Simulation summary

At the r2SCAN level, the (010) In4PtSr surface (space group Cmcm) shows a work function of 4.0 eV.
According to HSE06+D3, the neutral Se vacancy in Bi2Sr3Se6 (space group Cmcm) has a change of the net moment by a vacancy of 0.00 μB.
At the r2SCAN level, Ti10Ga3As3 (space group P-62m) shows an energy of formation of -0.8 eV per atom.
At the r2SCAN level, the (0001) LiGeSbTe3 surface (space group P3m1) shows a surface energy of 0.3 J/m².
At the r2SCAN+rVV10 level, Ge5TeSe4 (space group C2/m) shows a shear modulus of 48 GPa and a Young's modulus of 113 GPa.
At the r2SCAN level, luberoite (Pt5Se4) shows a shear modulus of 54 GPa and a Young's modulus of 143 GPa.
At the r2SCAN level, PdMg2Sr (space group Cmcm) shows a bulk modulus of 38 GPa.
According to r2SCAN, harmonic, NiNbB3 (space group Cmcm) has a lowest optical phonon at Γ (negative if imaginary) by r2SCAN of 127 cm⁻¹, a highest phonon at Γ without the LO shift by r2SCAN of 834 cm⁻¹, a lowest phonon among the waves that double the cell (negative if imaginary) by r2SCAN of 45 cm⁻¹, a most imaginary phonon (negative, or 0 if there is none) by r2SCAN of 0 cm⁻¹, a top of the phonon spectrum by r2SCAN of 847 cm⁻¹ and a mean phonon frequency by r2SCAN of 438 cm⁻¹.
According to r2SCAN, Zr21S8 (space group I4/m) has a shear modulus of 58 GPa and a Young's modulus of 150 GPa.
At the r2SCAN level, MgZr4N5 (space group I4/m) (face: (1 2 1), rich: N) shows a surface energy of the lowest termination of (121) at the N-rich limit of 2.33 J/m² and a work function of the lowest termination of (121) at the N-rich limit of 3.18 eV.
At the r2SCAN level, NiCa (space group R-3m) shows a density of 3.32 g/cm³, an energy above competing phases of -3 meV/atom, a cohesive energy of 3.48 eV/atom and a states at Fermi level of 0.65 per eV per atom.
According to the study of a defect in HSE06 (with r2SCAN's lattice and size correction), a vanadium atom occupying a Sr lattice site in W4Sr7O19 (space group C2/m) has a defect's deepest level by HSE06, from the nearer band edge of 1.96 eV.
According to an estimate of Ce³⁺'s light (r2SCAN+U ΔSCF and a learned potential's force constants, scaled to measurement), Al2Sr3O6 (space group I4/mmm) has an estimated energy of Ce³⁺'s 5d-4f emission of 1.63 eV.
At the r2SCAN+rVV10, without spin-orbit coupling, averaged at 300 K, over all directions level, AgY2KS4 (space group Cmcm) shows a mean hole mass of 0.85 mₑ.
According to r2SCAN, Ti3PbO7 (space group P21/m) has a depth of the self-trapped electron's level of 0.68 eV, an electron self-trapping energy of 0.26 eV and a self-trapping energy of an electron on a metal or metalloid of 0.26 eV.
At the r2SCAN+rVV10 level, the (010) surface of ZrSnSe4 (space group Imm2) shows a surface energy of 0.3 J/m².
At the r2SCAN level, Pt3Ru (space group P4/nmm) (remark: −2.46 eV on another face) shows an adsorption energy of S by r2SCAN of -2.676 eV.
At the r2SCAN level, HfTaN2 (space group P63/mmc) (no spin) shows a volume of 11 Å³ per atom.
According to r2SCAN, RuMg2Si2 (space group C2/m) has a density of 4.08 g/cm³, an energy above competing phases of 30 meV/atom, a cohesive energy of 4.18 eV/atom and a states at Fermi level of 0.36 per eV per atom.
At the HSE06, on the structure from r2SCAN level, perovskite CrCaO3 shows an electronic permittivity of 6.46.
At the r2SCAN level, the (10-10) surface of Mn12Ge5 (space group R32) shows an adsorption energy of H by r2SCAN of -0.76 eV, an adsorption energy of N by r2SCAN of -1.52 eV and an adsorption energy of H less that of N by r2SCAN of 0.761 eV.
According to r2SCAN+rVV10, the (01-1) surface of AsTeSe2 (space group P1) (remark: from the mean of two faces 0.7 eV apart) has a semilocal electron affinity of 4.66 eV and a semilocal ionisation energy of 5.17 eV.
According to an estimate of Ce³⁺'s light (r2SCAN+U ΔSCF and a learned potential's force constants, scaled to measurement), kilchoanite (Ca3Si2O7) has an estimated energy of Ce³⁺'s 5d-4f emission of 3.09 eV.
At the r2SCAN level, strontium dissolved at low concentration in delta′-NbN (space group P63/mmc) shows a heat of solution of Sr on Nb's site of 1.41 eV, a heat of solution of Sr on Nb's site at saturation of 2.95 eV, a change of volume by one atom of Sr on Nb's site of 8.5 Å³ and a binding energy of Sr on Nb's site with a vacancy of 0.55 eV.